Computed values

crystal; symmetry; functional; plasma frequency [eV]; rms Fermi velocity [×10⁵ m/s]; resistivity times mean free path [×10⁻¹⁶ Ω m²]; lowest plasma frequency [eV]; highest plasma frequency [eV]; resistivity times mean free path along best axis [×10⁻¹⁶ Ω m²]
Au4Sc3Zn2; C2/m; r2SCAN meta-GGA; 3.39; 3.87; 17.9; 3.17; 3.77; 15.1
CaGa4Ni6; P-6m2; r2SCAN meta-GGA; 3.45; 3.67; 17.2; 3.09; 3.62; 16.4
Ge2Pd9Sr; I4_1/amd; r2SCAN meta-GGA; 3.10; 4.00; 21.9; 3.02; 3.26; 20.3
Ni3Pd12Zn; P4/mmm; r2SCAN meta-GGA; 5.20; 3.55; 8.70; 4.91; 5.34; 7.99
Ca2FeIrO6; C2/m; r2SCAN+U; 2.20; 2.85; 30.8; 2.10; 2.31; 27.9
Ga5Ta6; P6_3/mmc; r2SCAN meta-GGA; 2.90; 3.35; 21.5; 2.69; 3.27; 17.7
NiPb3Tm5; P6_3/mcm; r2SCAN meta-GGA; 2.47; 2.79; 25.2; 1.96; 3.25; 16.6
N3NpPu2; Immm; r2SCAN meta-GGA; 1.07; 0.94; 43.1; 0.52; 1.39; 23.1